## HfZrO4 [Pc], Sc on Hf's site next to Sc on Hf's site, polar orthorhombic phase, Hf and Zr in alternate (001) planes, charge -1, spin 1/2, about C1 symmetry, nucleus: Sc with 7 O at 2.06 to 2.30 Å, part of the defect, 2.25 Å from the atom with the most spin
r²SCAN on HSE06 geometries results
remark: this charge is never the stable one
net spin within the atom's Voronoi cell: -0.011 electrons

## rutile SnO2 [P42/mnm], Co on Sn's site, charge -1, spin 2, about D2h symmetry, nucleus: Sn with 6 O at 2.05 to 2.09 Å, 3.68 Å from the atom with the most spin, mean of 4 alike
r²SCAN on HSE06 geometries results
net spin within the atom's Voronoi cell: 0.003 electrons

## diamond-cubic Ge [Fd-3m], interstitial Co, at the measured lattice, charge +1, spin 1, about Td symmetry, nucleus: Ge with 4 Ge at 2.45 Å, 4.69 Å from the atom with the most spin, mean of 12 alike
PBEsol on HSE06 geometries results
net spin within the atom's Voronoi cell: 0.011 electrons

## 4H-SiC [P63mc], Al on Si's site, 4H polytype, charge 0, spin 1/2, on the hexagonal site of Si, about C1 symmetry, nucleus: C with 4 Si at 1.89 to 1.90 Å, 6.25 Å from the atom with the most spin
HSE06 results
remark: the cell is far too small for this state; sensitive to the k-mesh
net spin within the atom's Voronoi cell: 0.049 electrons
N$_{s}$↑ − N$_{s}$↓ in the atom's PAW sphere: 0.002 electrons
p-orbital spin population in the atom's PAW sphere: 0.031 electrons

## baddeleyite-type HfO$_{2}$, complex formed by Hf-site Ti and a F interstitial defect, charge -2, spin 1/2, about C1 symmetry, nucleus: Hf with 7 O at 2.01 to 2.32 Å, 3.72 Å from the atom with the most spin
PBEsol on HSE06 geometries results
net spin within the atom's Voronoi cell: 0.010 electrons

## zinc-blende InP [F-43m], Pt on In's site, charge +1, spin 1, about Cs symmetry, nucleus: P with 1 Pt at 2.32 Å and 3 In at 2.61 to 2.64 Å, 2.32 Å from the atom with the most spin
HSE06 results
remark: the ground state is unsure
net spin within the atom's Voronoi cell: 0.102 electrons
N$_{s}$↑ − N$_{s}$↓ in the atom's PAW sphere: 0.002 electrons
p-orbital spin population in the atom's PAW sphere: 0.040 electrons
d-orbital spin population in the atom's PAW sphere: 0.007 electrons

## bixbyite Y$_{2}$O$_{3}$, complex formed by Y-site Hf and O-site N, charge -1, spin 1/2, on the Y site with 6 O at a mean 2.28 Å, about C1 symmetry, nucleus: Y with 6 O at 2.28 to 2.36 Å, with the most spin
DD-PBE0 on HSE06 geometries results
net spin within the atom's Voronoi cell: 0.174 electrons

## cubic GaP, Ga-site Li, charge -1, spin 1/2, about C3v symmetry, nucleus: P with 4 Ga at 2.36 to 2.38 Å, 3.75 Å from the atom with the most spin, mean of 3 alike
r²SCAN on HSE06 geometries results
net spin within the atom's Voronoi cell: 0.047 electrons

## hexagonal La2O3 [P-3m1], vanadium (V, which isn't a vacancy) on La's site, charge 0, spin 1, about C3v symmetry, nucleus: V with 4 O at 1.91 to 1.97 Å, part of the defect and with the most spin
PBEsol on HSE06 geometries results
net spin within the atom's Voronoi cell: 1.758 electrons

## alpha-quartz SiO2 [P3221], Zr on Si's site next to interstitial O, charge -1, spin 1/2, about C1 symmetry, nucleus: Si with 5 O at 1.66 to 1.79 Å, 1.79 Å from the atom with the most spin
r²SCAN on HSE06 geometries results
net spin within the atom's Voronoi cell: -0.012 electrons

## diamond cubic Si [#227], Cu interstitial defect, charge 0, spin 1/2, about Td symmetry, nucleus: Si with 4 Si at 2.36 Å, 4.69 Å from the atom with the most spin, mean of 4 alike
PBEsol on HSE06 geometries results
remark: probably depends on the cell's size
net spin within the atom's Voronoi cell: 0.005 electrons

## monoclinic ZrO$_{2}$, Zr-site Pd, charge +2, spin 1, about C1 symmetry, nucleus: Pd with 6 O at 1.94 to 2.10 Å, part of the defect, 1.99 Å from the atom with the most spin
PBEsol on HSE06 geometries results
remark: a lower, rearranged state exists
net spin within the atom's Voronoi cell: 0.173 electrons

## monoclinic Ga$_{2}$O$_{3}$, complex formed by Ga-site Li and Ga-site Ti, charge +1, spin 1, on the Ga site with 4 O at a mean 1.84 Å and the Ga site with 6 O at a mean 2.00 Å, about C1 symmetry, nucleus: Ga with 4 O at 1.82 to 1.89 Å, 1.89 Å from the atom with the most spin
HSE06 results
net spin within the atom's Voronoi cell: -0.006 electrons
N$_{s}$↑ − N$_{s}$↓ in the atom's PAW sphere: -0.005 electrons
p-orbital spin population in the atom's PAW sphere: -0.010 electrons
d-orbital spin population in the atom's PAW sphere: 0.005 electrons

## wurtzite GaN, complex formed by Ga-site Ca and Ga-site Mn, charge -1, spin 2, about Cs symmetry, nucleus: Ga with 4 N at 1.94 to 1.95 Å, 3.12 Å from the atom with the most spin, mean of 2 alike
HSE06 results
net spin within the atom's Voronoi cell: 0.003 electrons
N$_{s}$↑ − N$_{s}$↓ in the atom's PAW sphere: 0.002 electrons
p-orbital spin population in the atom's PAW sphere: 0.001 electrons

## wurtzite AlN [#186], complex formed by N-site O and Al-site Sc, charge 0, spin 1/2, about C1 symmetry, nucleus: Sc with 3 N at 2.02 to 2.13 Å and 1 O at 2.14 Å, part of the defect and with the most spin
HSE06 results
net spin within the atom's Voronoi cell: 0.376 electrons
N$_{s}$↑ − N$_{s}$↓ in the atom's PAW sphere: 0.014 electrons
p-orbital spin population in the atom's PAW sphere: 0.035 electrons
d-orbital spin population in the atom's PAW sphere: 0.257 electrons